Relaxed structures from a DFT study of the reaction C6H5S* + H2 → PhSH + H* at a full inhibitor layer of benzenethiol (bound by PhSH → C6H5S* + ½ H2; 5.4 per nm²) on bare Cu(111)

They can include metastable forms and reference structures, such as a clean host or a free molecule. Learned potentials proposed many of the starting structures, and made any amorphous part.

A slab (C48Cu108H42S8), relaxed in r2SCAN+rVV10 with the first 54 atoms held:
206
Lattice="13.0813 0 0 -6.5407 11.3288 0 0 0 30" pbc="T T F"
Cu 2.907 0 6
Cu 7.267 0 6
Cu 11.628 0 6
Cu 0.727 1.259 6
Cu 5.087 1.259 6
Cu 9.448 1.259 6
Cu -1.454 2.518 6
Cu 2.907 2.518 6
Cu 7.267 2.518 6
Cu 0.727 3.776 6
Cu 5.087 3.776 6
Cu 9.448 3.776 6
Cu -1.454 5.035 6
Cu 2.907 5.035 6
Cu 7.267 5.035 6
Cu -3.634 6.294 6
Cu 0.727 6.294 6
Cu 5.087 6.294 6
Cu -1.454 7.553 6
Cu 2.907 7.553 6
Cu 7.267 7.553 6
Cu -3.634 8.811 6
Cu 0.727 8.811 6
Cu 5.087 8.811 6
Cu -5.814 10.07 6
Cu -1.453 10.07 6
Cu 2.907 10.07 6
Cu 1.454 0 8.056
Cu 5.814 0 8.056
Cu 10.174 0 8.056
Cu -0.727 1.259 8.056
Cu 3.634 1.259 8.056
Cu 7.994 1.259 8.056
Cu 1.454 2.518 8.056
Cu 5.814 2.518 8.056
Cu 10.174 2.518 8.056
Cu -0.727 3.776 8.056
Cu 3.634 3.776 8.056
Cu 7.994 3.776 8.056
Cu -2.907 5.035 8.056
Cu 1.454 5.035 8.056
Cu 5.814 5.035 8.056
Cu -0.727 6.294 8.056
Cu 3.634 6.294 8.056
Cu 7.994 6.294 8.056
Cu -2.907 7.553 8.056
Cu 1.454 7.553 8.056
Cu 5.814 7.553 8.056
Cu -5.087 8.811 8.056
Cu -0.727 8.811 8.056
Cu 3.634 8.811 8.056
Cu -2.907 10.07 8.056
Cu 1.454 10.07 8.056
Cu 5.814 10.07 8.056
Cu 10.889 1.243 10.097
Cu 2.178 1.251 10.1
Cu 6.517 1.252 10.137
Cu -0.005 2.517 10.109
Cu 4.343 2.513 10.101
Cu 8.711 2.497 10.106
Cu 2.181 3.761 10.119
Cu 6.534 3.758 10.091
Cu 10.899 3.759 10.131
Cu -0.011 5.021 10.108
Cu 4.351 5.029 10.134
Cu 8.704 5.004 10.104
Cu -2.187 6.268 10.103
Cu 2.167 6.272 10.117
Cu 6.515 6.281 10.107
Cu 0.002 7.548 10.129
Cu 4.343 7.55 10.09
Cu 8.72 7.52 10.086
Cu -2.195 8.78 10.092
Cu 2.18 8.796 10.112
Cu 6.535 8.81 10.087
Cu -4.357 10.059 10.092
Cu -0.003 10.054 10.077
Cu 4.351 10.059 10.132
Cu -2.193 11.326 10.096
Cu 2.161 11.305 10.111
Cu 6.525 11.298 10.113
Cu 2.9 0.019 12.143
Cu 7.183 0.013 12.141
Cu 0.727 1.243 12.08
Cu 9.38 1.212 12.121
Cu 9.511 3.726 12.14
Cu 5.091 3.768 12.117
Cu 7.181 5.094 12.137
Cu 9.366 6.245 12.135
Cu 0.698 6.312 12.148
Cu 2.858 7.518 12.142
Cu -1.41 7.606 12.139
Cu 7.261 7.553 12.082
Cu -3.621 8.713 12.123
Cu 5.156 8.833 12.136
Cu -1.481 10.06 12.06
Cu 5.062 1.223 12.177
Cu -1.394 2.516 12.152
Cu 2.86 2.479 12.2
Cu 7.228 2.473 12.161
Cu 0.725 3.738 12.171
Cu -1.435 4.991 12.175
Cu 2.962 4.989 12.178
Cu 5.076 6.303 12.18
Cu 0.713 8.808 12.172
Cu 2.969 10.029 12.161
Cu -5.796 10.056 12.172
Cu 5.121 11.299 12.188
S 7.954 3.809 13.804
S -2.183 6.355 13.816
S 10.832 1.244 13.871
S 1.481 4.93 13.926
S 4.311 7.558 13.911
S -4.271 9.871 13.893
S 1.452 10.081 13.883
S 4.267 2.194 14.026
H 0.356 0.356 14.334
H 0.408 2.359 14.71
H 5.214 4.896 14.733
H -1.299 10.796 14.668
H 7.411 7.42 14.754
H 0.469 7.526 14.897
H 0.433 0.305 15.074
H 7.07 1.48 15.25
H 5.064 10.108 15.221
C -4.931 9.325 15.447
C 4.29 1.206 15.51
C 7.789 3.483 15.536
C 1.341 4.108 15.502
H -1.471 4.181 15.549
C 4.399 6.74 15.484
C 1.279 9.419 15.523
C 10.877 0.775 15.583
C 0.754 2.853 15.607
C 4.904 5.45 15.613
C -2.111 6.227 15.58
C 7.564 8.072 15.611
C -1.678 11.265 15.571
C 0.759 8.146 15.738
H -2.713 8.263 15.887
C 7.323 2.246 15.973
C 4.785 10.841 15.971
H 8.515 5.425 16.099
H 10.129 2.679 16.241
C -1.743 5.023 16.173
C -2.459 7.327 16.362
H -4.297 11.136 16.408
H 2.057 11.206 16.427
C 10.492 1.708 16.545
C 8.149 4.47 16.451
H 3.563 8.435 16.502
C -4.738 10.159 16.549
H 3.364 2.785 16.624
C 1.779 4.768 16.646
H 2.247 5.735 16.56
C 3.986 7.448 16.613
C 1.654 10.219 16.602
C 3.811 1.803 16.676
H -1.116 9.639 16.839
C -1.568 10.619 16.796
H 0.16 1.277 16.932
C 0.602 2.262 16.854
C 5.012 4.883 16.874
C 7.216 7.651 16.887
H 5.402 3.88 16.969
H 6.771 6.676 17.019
C 0.61 7.687 17.04
H 0.195 6.704 17.207
C 7.202 2.011 17.336
C 4.873 10.539 17.322
C -1.742 4.92 17.557
H 5.231 9.564 17.618
H 6.831 1.053 17.673
C -2.462 7.209 17.744
C 8.03 4.219 17.811
C -5.083 9.721 17.819
C 3.933 1.153 17.897
C 10.576 1.387 17.893
C 1.595 4.185 17.893
C 4.12 6.878 17.873
C 1.502 9.745 17.897
C 1.006 2.932 18.003
H -1.454 3.982 18.012
C 4.64 5.597 18.009
C 7.446 8.459 17.994
C -2.021 11.225 17.963
C 0.977 8.478 18.121
C 11.051 0.143 18.287
C 7.551 2.993 18.256
C -2.108 6.006 18.345
H -2.734 8.069 18.344
H 8.304 4.997 18.514
H 10.267 2.119 18.629
H 3.806 7.445 18.743
H -4.914 10.377 18.666
H 1.795 10.379 18.727
H 3.565 1.642 18.793
H 1.925 4.721 18.777
H -1.916 10.712 18.913
H 0.864 2.471 18.975
H 4.749 5.145 18.989
H 7.176 8.106 18.983
H 0.846 8.106 19.132
H 7.449 2.8 19.318
H 4.588 11.221 19.339
H -2.108 5.916 19.426

A slab (C42Cu108H36S7), relaxed in r2SCAN+rVV10 with the first 54 atoms held:
193
Lattice="13.0813 0 0 -6.5407 11.3288 0 0 0 30" pbc="T T F"
Cu 2.907 0 6
Cu 7.267 0 6
Cu 11.628 0 6
Cu 0.727 1.259 6
Cu 5.087 1.259 6
Cu 9.448 1.259 6
Cu -1.454 2.518 6
Cu 2.907 2.518 6
Cu 7.267 2.518 6
Cu 0.727 3.776 6
Cu 5.087 3.776 6
Cu 9.448 3.776 6
Cu -1.454 5.035 6
Cu 2.907 5.035 6
Cu 7.267 5.035 6
Cu -3.634 6.294 6
Cu 0.727 6.294 6
Cu 5.087 6.294 6
Cu -1.454 7.553 6
Cu 2.907 7.553 6
Cu 7.267 7.553 6
Cu -3.634 8.811 6
Cu 0.727 8.811 6
Cu 5.087 8.811 6
Cu -5.814 10.07 6
Cu -1.453 10.07 6
Cu 2.907 10.07 6
Cu 1.454 0 8.056
Cu 5.814 0 8.056
Cu 10.174 0 8.056
Cu -0.727 1.259 8.056
Cu 3.634 1.259 8.056
Cu 7.994 1.259 8.056
Cu 1.454 2.518 8.056
Cu 5.814 2.518 8.056
Cu 10.174 2.518 8.056
Cu -0.727 3.776 8.056
Cu 3.634 3.776 8.056
Cu 7.994 3.776 8.056
Cu -2.907 5.035 8.056
Cu 1.454 5.035 8.056
Cu 5.814 5.035 8.056
Cu -0.727 6.294 8.056
Cu 3.634 6.294 8.056
Cu 7.994 6.294 8.056
Cu -2.907 7.553 8.056
Cu 1.454 7.553 8.056
Cu 5.814 7.553 8.056
Cu -5.087 8.811 8.056
Cu -0.727 8.811 8.056
Cu 3.634 8.811 8.056
Cu -2.907 10.07 8.056
Cu 1.454 10.07 8.056
Cu 5.814 10.07 8.056
Cu 2.162 1.241 10.121
Cu 6.515 1.241 10.103
Cu 10.889 1.238 10.102
Cu -0.01 2.502 10.133
Cu 4.339 2.521 10.096
Cu 8.711 2.493 10.083
Cu 2.174 3.759 10.114
Cu 6.528 3.771 10.078
Cu 10.897 3.754 10.091
Cu -0.006 5.02 10.084
Cu 8.721 5.045 10.105
Cu -2.19 6.291 10.091
Cu 2.163 6.262 10.108
Cu 6.514 6.286 10.078
Cu -0.011 7.544 10.146
Cu 4.352 7.528 10.108
Cu 8.724 7.54 10.109
Cu -2.189 8.793 10.095
Cu 2.183 8.789 10.109
Cu 6.541 8.792 10.124
Cu 4.353 10.042 10.129
Cu -4.365 10.068 10.092
Cu 0.008 10.053 10.078
Cu -2.192 11.327 10.112
Cu 2.166 11.306 10.119
Cu 6.522 11.31 10.097
Cu 4.359 5.032 10.164
Cu 7.185 0.064 12.138
Cu 0.68 1.257 12.147
Cu 9.355 1.272 12.139
Cu 7.264 2.542 12.089
Cu 9.419 3.769 12.101
Cu -1.481 5.018 12.083
Cu 7.286 5.014 12.131
Cu 0.668 6.291 12.15
Cu 2.861 7.475 12.117
Cu 7.303 7.502 12.13
Cu -3.656 8.831 12.122
Cu 7.251 10.008 12.137
Cu -1.445 10.053 12.071
Cu 5.093 11.268 12.145
Cu 5.078 1.257 12.159
Cu 2.85 2.476 12.159
Cu -1.47 2.578 12.155
Cu 0.69 3.745 12.158
Cu 5.15 3.784 12.155
Cu 2.967 4.984 12.179
Cu 9.455 6.226 12.217
Cu -1.429 7.539 12.174
Cu 0.71 8.779 12.159
Cu 5.13 8.797 12.162
Cu 2.939 10.026 12.16
Cu -3.573 11.287 12.173
Cu 5.136 6.293 12.29
H 6.73 6.223 13.106
S 10.852 1.219 13.807
S 4.331 2.448 13.921
S 1.423 4.934 13.902
S -2.844 7.506 13.918
S 1.362 10.098 13.854
S -5.051 11.112 13.909
S 4.187 7.673 13.953
H -1.471 10.996 14.608
H 7.068 8.425 14.65
H 0.165 2.455 14.836
H -1.893 4.874 14.848
H 5.588 5.203 14.806
H 0.335 7.566 14.846
C 4.864 0.219 15.52
C 10.653 0.981 15.547
C 4.47 1.553 15.455
C 1.261 4.18 15.509
C -2.58 6.802 15.532
C 4.508 6.92 15.534
C 7.359 8.959 15.55
C 1.135 9.457 15.494
C -5.187 10.243 15.459
H 5.126 10.412 15.545
C 0.579 2.979 15.69
C -2.122 5.498 15.71
C 5.227 5.734 15.679
C 0.613 8.181 15.695
H 9.57 2.819 15.817
C 4.647 11.172 16.151
C 9.998 1.951 16.305
H 1.846 11.263 16.415
H 2.185 0.577 16.531
H 2.332 5.783 16.454
H 3.462 8.506 16.545
H -3.187 8.626 16.483
C 4.176 2.255 16.625
H 3.83 3.276 16.562
C 1.801 4.854 16.604
C -2.854 7.609 16.635
C 1.479 10.26 16.581
C -4.793 10.92 16.611
C 4.027 7.59 16.663
C 7.203 8.374 16.798
H -1.257 9.894 16.807
C -1.554 10.933 16.758
H 6.827 7.364 16.866
C 0.428 2.469 16.974
C -1.957 5.009 16.999
C 5.483 5.239 16.954
C 0.442 7.714 16.991
H -0.111 1.542 17.115
H -1.578 4.007 17.139
H 6.055 4.325 17.059
H 0.021 6.731 17.145
C 4.56 11.032 17.53
C 9.919 1.797 17.683
C 4.742 0.312 17.93
C 4.325 1.636 17.859
C 1.641 4.335 17.882
C -2.705 7.101 17.917
C 4.269 7.072 17.928
C 1.319 9.772 17.871
C -4.979 10.334 17.856
C 7.552 9.063 17.954
H 4.985 10.151 17.995
C 0.955 3.142 18.072
C -2.26 5.798 18.105
C 5.003 5.899 18.08
C 0.801 8.5 18.081
C 10.482 0.684 18.299
H 9.423 2.56 18.273
H 2.062 4.874 18.724
H 1.585 10.406 18.709
H -4.68 10.88 18.745
H 4.1 2.195 18.761
H 3.882 7.597 18.795
H -2.931 7.737 18.766
H 7.413 8.594 18.922
H -1.681 11.15 18.889
H 0.825 2.734 19.068
H -2.128 5.399 19.104
H 5.202 5.502 19.069
H 0.66 8.123 19.087
H 10.426 0.573 19.376

A slab (C42Cu108H36S7), relaxed in r2SCAN+rVV10 with the first 54 atoms held:
193
Lattice="13.0813 0 0 -6.5407 11.3288 0 0 0 30" pbc="T T F"
Cu 2.907 0 6
Cu 7.267 0 6
Cu 11.628 0 6
Cu 0.727 1.259 6
Cu 5.087 1.259 6
Cu 9.448 1.259 6
Cu -1.454 2.518 6
Cu 2.907 2.518 6
Cu 7.267 2.518 6
Cu 0.727 3.776 6
Cu 5.087 3.776 6
Cu 9.448 3.776 6
Cu -1.454 5.035 6
Cu 2.907 5.035 6
Cu 7.267 5.035 6
Cu -3.634 6.294 6
Cu 0.727 6.294 6
Cu 5.087 6.294 6
Cu -1.454 7.552 6
Cu 2.907 7.552 6
Cu 7.267 7.552 6
Cu -3.634 8.811 6
Cu 0.727 8.811 6
Cu 5.087 8.811 6
Cu -5.814 10.07 6
Cu -1.454 10.07 6
Cu 2.907 10.07 6
Cu 1.454 0 8.056
Cu 5.814 0 8.056
Cu 10.174 0 8.056
Cu -0.727 1.259 8.056
Cu 3.634 1.259 8.056
Cu 7.994 1.259 8.056
Cu 1.454 2.518 8.056
Cu 5.814 2.518 8.056
Cu 10.174 2.518 8.056
Cu -0.727 3.776 8.056
Cu 3.634 3.776 8.056
Cu 7.994 3.776 8.056
Cu -2.907 5.035 8.056
Cu 1.454 5.035 8.056
Cu 5.814 5.035 8.056
Cu -0.727 6.294 8.056
Cu 3.634 6.294 8.056
Cu 7.994 6.294 8.056
Cu -2.907 7.552 8.056
Cu 1.454 7.552 8.056
Cu 5.814 7.552 8.056
Cu -5.087 8.811 8.056
Cu -0.727 8.811 8.056
Cu 3.634 8.811 8.056
Cu -2.907 10.07 8.056
Cu 1.454 10.07 8.056
Cu 5.814 10.07 8.056
Cu 4.358 0.007 10.118
Cu 2.165 1.247 10.114
Cu 6.525 1.238 10.116
Cu 10.901 1.232 10.1
Cu -0.026 2.509 10.128
Cu 4.346 2.518 10.106
Cu 8.723 2.488 10.091
Cu 2.174 3.757 10.121
Cu 6.539 3.779 10.1
Cu 10.895 3.756 10.082
Cu -0.004 5.03 10.073
Cu 4.356 5.017 10.141
Cu 8.72 5.027 10.063
Cu -2.202 6.298 10.104
Cu 2.161 6.269 10.121
Cu 6.515 6.281 10.083
Cu 4.34 7.533 10.099
Cu 8.714 7.555 10.091
Cu -2.194 8.808 10.096
Cu 2.175 8.79 10.113
Cu 6.544 8.79 10.133
Cu 4.352 10.037 10.13
Cu -4.362 10.062 10.119
Cu 0.007 10.056 10.088
Cu 2.173 11.31 10.135
Cu 6.532 11.312 10.097
Cu -0.026 7.55 10.15
Cu 0.652 1.304 12.128
Cu 7.302 2.528 12.096
Cu 0.657 3.745 12.129
Cu 9.43 3.777 12.096
Cu -1.502 5.034 12.07
Cu 7.31 5.023 12.148
Cu 2.849 7.503 12.145
Cu -1.43 10.08 12.083
Cu -3.546 11.306 12.148
Cu 5.083 11.258 12.137
Cu 7.223 0.052 12.171
Cu 5.104 1.278 12.187
Cu 9.431 1.259 12.171
Cu 2.873 2.489 12.169
Cu 11.574 2.583 12.175
Cu 5.196 3.802 12.17
Cu 2.968 4.987 12.169
Cu 0.644 6.311 12.154
Cu 5.113 6.262 12.166
Cu 9.431 6.258 12.168
Cu -1.496 7.517 12.194
Cu 7.284 7.505 12.158
Cu -3.668 8.791 12.169
Cu 0.694 8.783 12.159
Cu 5.137 8.785 12.165
Cu 2.952 10.017 12.171
Cu 7.246 10.001 12.16
H 8 6.258 13.108
S 1.413 0.015 13.786
S 1.388 4.953 13.83
S 10.922 1.288 13.918
S 4.412 2.558 13.945
S 4.418 7.511 13.912
S 1.423 9.996 13.892
S -2.383 8.49 14.016
H -2.381 5.574 14.494
H 8.237 2.303 14.585
H -1.5 11.109 14.662
H 6.543 5.695 14.841
H 0.182 7.5 14.809
H 6.575 9.238 15.187
H -0.822 3.69 15.269
C -2.743 6.08 15.386
C -2.882 7.466 15.387
C 10.059 1.545 15.45
C 4.726 1.737 15.497
C 8.761 2.053 15.505
C 1.161 4.488 15.528
C 4.928 6.949 15.523
C 1.201 9.263 15.501
C -5.47 11.096 15.506
C 4.982 0.37 15.569
C 5.985 6.055 15.698
C 0.541 8.047 15.672
C 6.927 9.954 15.921
C -0.036 3.931 15.976
H 2.048 1.595 16.094
H 3.107 5.207 16.052
C 1.531 0.705 16.431
C 2.191 4.769 16.422
H 10.122 4.272 16.512
C -3.054 5.351 16.527
C -3.34 8.117 16.535
H 3.381 8.098 16.478
H -3.462 9.193 16.532
H 2.189 10.906 16.464
H 11.733 0.797 16.577
C 10.728 1.2 16.627
H 4.472 3.56 16.603
C 4.204 7.41 16.624
C 1.678 9.966 16.607
C 8.142 2.222 16.735
C 4.648 2.496 16.666
H 7.127 2.594 16.768
C -1.396 11.094 16.808
H -1.198 10.03 16.855
C 6.307 5.625 16.979
C 0.34 7.551 16.955
H 7.133 4.939 17.11
H -0.188 6.613 17.085
C -0.201 3.698 17.335
C 6.727 9.744 17.279
H 6.212 8.849 17.603
H -1.134 3.283 17.692
C 9.599 5.999 17.68
C -3.632 7.382 17.676
C 1.325 0.477 17.785
C 2.019 4.511 17.774
C 10.097 1.376 17.853
C 4.807 1.88 17.9
C 8.805 1.89 17.912
C 4.529 6.961 17.897
C 1.486 9.454 17.883
C 5.055 0.514 17.977
C 5.58 6.069 18.08
C 0.81 8.251 18.062
C 0.818 3.989 18.236
C -5.883 10.662 18.211
H 1.695 1.201 18.501
H 2.825 4.738 18.462
H 9.369 5.424 18.57
H -3.986 7.899 18.56
H 3.949 7.317 18.742
H 1.86 10.011 18.735
H 10.624 1.101 18.761
H 4.74 2.479 18.803
H 5.181 0.03 18.939
H 8.306 2.012 18.867
H 5.838 5.722 19.075
H 0.649 7.855 19.058
H 0.674 3.8 19.294
H -6.034 10.483 19.27
